Formula  Case  Functional  l_av(Si), domain interior [Å]  avg. Si bond length, DW region [Å]  Mean Si bond length at the transition state for domain-wall motion [Å]
(10-10) 180° domain wall in wurtzite SiC  zigzag IDB*, -4% biaxial strain in the c-plane  r2SCAN+rVV10  1.840  1.827  1.817